First-principles data

We ran DFT (r2SCAN) on Sr2Au2Sn [C2/c, No. 15] and found that its ε″ (interband, 0.5 eV) is 60, its ε″ (interband, 0.75 eV) is 56, its ε″ (interband, 1 eV) is 48, its ε″ (interband, 1.25 eV) is 29, its ε″ (interband, 1.5 eV) is 21 and its ε″ (interband, 2 eV) is 13.

We ran r2SCAN+rVV10 on Y2AgTe [Cmcm, No. 63] and found that its ε″ (interband, 3 eV) is 6.3 and its ε″ (interband, 5 eV) is 7.1.

We ran DFT (r2SCAN) on BaSrZn2 [P4/mmm, No. 123] and found that its ε″ (interband, 3 eV) is 3.9 and its ε″ (interband, 5 eV) is 3.0.

We ran DFT (r2SCAN) on Sc8CAs3Se4 [R-3m] and found that its ε″ (interband, 3 eV) is 7.5 and its ε″ (interband, 5 eV) is 9.6.